rev-vdW-DF2 gives the reaction Co(acac)3(g) + 2 SiH4(g) → CoSi2(s) + 3 CH3CCH(g) + 6 CO(g) + 17/2 H2(g) (acac: acetylacetonate) (remark: this method missed its lab check, putting depositions too far uphill) an electronic reaction energy of 13.25 eV, a reaction free energy with each gas at 1 bar (200 °C) of 1.38 eV, a reaction free energy with each gas at 1 bar (300 °C) of -0.72 eV and a reaction free energy with each gas at 1 bar (400 °C) of -2.82 eV.
optB88-vdW//rev-vdW-DF2 gives the reaction Rh(MeCp)(chd)(g) + 5/4 chd(g) → Rh(s) + 13/4 C6H6(g) + 11/4 H2(g) (chd: 1,3-cyclohexadiene) (remark: this method missed its lab check, putting depositions too far uphill) an electronic reaction energy of -0.82 eV, a reaction free energy with each gas at 1 bar (200 °C) of -3.61 eV, a reaction free energy with each gas at 1 bar (300 °C) of -4.08 eV and a reaction free energy with each gas at 1 bar (400 °C) of -4.54 eV.
RPBE//rev-vdW-DF2 predicts that the reaction Ni(CH2CHCH2)Cp(g) + 4 N2H4(g) → Ni(s) + 8 HCN(g) + 9 H2(g) (remark: this method missed its lab check, putting depositions too far uphill) has an electronic reaction energy of 6.92 eV, a reaction free energy with each gas at 1 bar (200 °C) of -3.46 eV, a reaction free energy with each gas at 1 bar (300 °C) of -5.12 eV and a reaction free energy with each gas at 1 bar (400 °C) of -6.80 eV.
optB88-vdW//rev-vdW-DF2 gives the reaction 3.362 W(s) + CH3CH(CH3)OH(g) → 0.02128 W17O47(s) + 3 WC(s) + 4 H2(g) (remark: not checked against measurements) an electronic reaction energy of -1.20 eV, a reaction free energy with each gas at 1 bar (200 °C) of -3.46 eV, a reaction free energy with each gas at 1 bar (300 °C) of -3.74 eV and a reaction free energy with each gas at 1 bar (400 °C) of -4.03 eV.
r2SCAN+rVV10//rev-vdW-DF2 predicts that the reaction Ir(C2H4)2Cp(g) + 16/5 N2H4(g) → Ir(s) + 32/5 HCN(g) + 9/2 H2(g) + 13/5 CH4(g) (remark: this method missed its lab check, putting depositions too far uphill) has an electronic reaction energy of 4.45 eV, a reaction free energy with each gas at 1 bar (200 °C) of -3.51 eV, a reaction free energy with each gas at 1 bar (300 °C) of -4.84 eV and a reaction free energy with each gas at 1 bar (400 °C) of -6.18 eV.
optB88-vdW//rev-vdW-DF2 gives W(s) formation from W(CO)$_6$(g) and 12 H$_2$(g) with 3 C$_2$H$_4$(g) and 6 H$_2$O(g) as by-products (remark: this method missed its lab check, putting depositions too far uphill) an electronic reaction energy of -3.88 eV, a reaction free energy with each gas at 1 bar (200 °C) of -0.12 eV, a reaction free energy with each gas at 1 bar (300 °C) of 0.24 eV and a reaction free energy with each gas at 1 bar (400 °C) of 0.65 eV.
RPBE//rev-vdW-DF2 predicts that the reaction 3 MoO2Br2(g) + 8 CH3OH(g) → Mo(s) + 2 MoOBr3(g) + 8 HCHO(g) + 4 H2(g) + 4 H2O(g) (remark: this method missed its lab check, putting depositions too far uphill) has an electronic reaction energy of 9.45 eV, a reaction free energy with each gas at 1 bar (200 °C) of 3.43 eV, a reaction free energy with each gas at 1 bar (300 °C) of 2.47 eV and a reaction free energy with each gas at 1 bar (400 °C) of 1.51 eV.
rev-vdW-DF2 gives the reaction Ti(N(CH3)2)3Cp(g) + 2 SiH3CH3(g) → TiSi2(s) + 3 CH3NCH2(g) + 7/3 CH3CCH(g) + 16/3 H2(g) (remark: this method missed its lab check, putting depositions too far uphill) an electronic reaction energy of 8.67 eV, a reaction free energy with each gas at 1 bar (200 °C) of 2.64 eV, a reaction free energy with each gas at 1 bar (300 °C) of 1.58 eV and a reaction free energy with each gas at 1 bar (400 °C) of 0.51 eV.